Simulation summary

According to ωB97M-V/SMD//B3LYP-D4, the first intermediate in the aqueous cleavage of the Ga-O bond of GaF2(H2O)-OGa(OH)2(H2O) (a cluster model of Ga2O3) by HF with H3O⁺ (3 further explicit waters, etchant at 1 mol/L, its parts already together, a path on which the metal first binds the new group; at this point: with the bond whole and a new group other than water on the metal) has a Ga-O Wiberg bond order (bond to the leaving group) of 0.42, an intrinsic atomic orbital charge on the central Ga of 1.38 e and an intrinsic atomic orbital charge on the leaving O of -0.81 e.

According to PW6B95-D3(BJ)//ωB97X-D3(BJ), the product complex of the gas-phase ligand exchange NbHF4 + SiH4 → NbH2F3 + SiH3F (singlet) (remark: not checked against measurements) has an enthalpy at 298 K relative to the separated reactants of 16.7 kJ/mol.

At the rev-vdW-DF2 level, an ordered monolayer of the thiol C10H5F17S (R-SH → RS* + H*, R = 1H,1H,2H,2H-perfluorodecyl, H* on a surface anion) on clean rutile GeO2 (110) surface (Γ = 2.8 molecules nm⁻², 1/cell) (remark: sensitive to the slab's thickness) shows a number of gauche bonds in the tails of 0 per cell, a mean number of bonds to the surface of 1 per molecule and a bond length from the molecule's S to the surface's Ge of 2.30 Å.

At the LAK on r2SCAN geometries level, a Ga atom (neighbours O at 1.87, 1.88, 1.89 and 1.89 Å; nearest metal In at 2.90 Å; 2.15 Å from the defect) at an O vacancy (charge +2; the missing O was bonded to 1 In and 2 Ga; nearest metals Ga at 2.1 Å, Ga at 2.2 Å, In at 2.3 Å, Ga at 3.2 Å and In at 3.5 Å) in a-In-Ga-O (cation ratio In:Ga = 2:1) (remark: such values missed their lab check; a learned potential made the glass) shows a quadrupole coupling C_Q of ⁷¹Ga of 29.4 MHz and a field-gradient asymmetry η of 0.41.

According to r2SCAN+rVV10, the reaction B-O + H2 → B-H + H-O of one molecule with one B-O bond in B-doped silica glass with B/Si = 4/15 (simulated as Si30B8O72) (attack at the B of one BO3 unit, 1.38 Å bond picked for low final-state energy, leaving O shared by 2 B with a bridging angle of 130°) (remark: not checked against measurements; the glass is a bond-switching model) has an energy of the molecule beside the bond before it reacts (relative to the free gas and the empty glass) of -0.10 eV.

At the r2SCAN-D4//ωB97X-D3(BJ) level, the gas-phase dissociative electron attachment e⁻ + GaMe2(iPr-amd) → GaMe(iPr-amd) + CH3⁻ (iPr-amd: N,N'-diisopropylacetamidinato) (remark: not checked against measurements) shows a thermochemical threshold energy at 0 K of 3.19 eV.

At the r2SCAN ΔSCF level, the (Zr_Al + Y_Al) complex in w-AlN (charge +1, atom: Zr with 5 N at 2.03 to 2.76 Å, part of the defect) (remark: such values missed their lab check, which had only other elements) shows a core-level Zr 3d binding-energy shift (relative to Zr on Al's site at charge +1) of -0.20 eV, an initial-state part of the Zr 3d shift (relative to Zr on Al's site at charge +1) of -0.17 eV and a final-state (screening) part of the Zr 3d shift (relative to Zr on Al's site at charge +1) of -0.03 eV.

At the HSE06 ΔSCF on r2SCAN+rVV10 geometries level, an Al atom (in CH3Al; bonded to C, and to 3 O of the surface) of reacted AlMe3 (split into CH3Al (on O), CH3 (on O) and CH3CuO (with CuO from the slab, with no bond to the surface)) on clean Cu2O(111) slab (surface coverage 0.81 nm⁻²) (remark: not checked against measurements; another termination may be more stable; the surface is metastable, as it has a lower form; includes a rearrangement of the slab; other products may be lower) shows a core-level Al 2p3/2 binding-energy shift (relative to Al bonded to 3 C in gaseous AlMe3) of -0.87 eV.